Calculated properties

We ran hybrid DFT (HSE06) on the (001) face of NbO4V in P2/c, monoclinic (5.0 Å slab) and found that its mean distance to the nearest neighbour is 1.868 Å, its distance between the film's outermost nuclei is 4.173 Å and its shortest distance between two atoms is 1.810 Å.
We ran r²SCAN+D3(BJ) on a sheet of TiS2 in R3m (2 layers) and found that its mean distance to the nearest neighbour is 2.436 Å, its height between the outermost atoms is 9.027 Å and its mean spacing of the layers is 6.031 Å.